Formula	Symmetry	Case	Functional	Result
Ca2GeS4(001) surface	No. 70	3.8 Å film	hybrid DFT (HSE06)	⟨dNN⟩ 2.389 Å; distance between the top and bottom atomic planes of the slab 2.116 Å; smallest interatomic separation 2.237 Å
VHf2S6	No. 148	sheet, 2 layers	r²SCAN+D3(BJ)	⟨dNN⟩ 2.435 Å; thickness t measured between outermost atomic centres 8.634 Å; avg. interlayer spacing 5.781 Å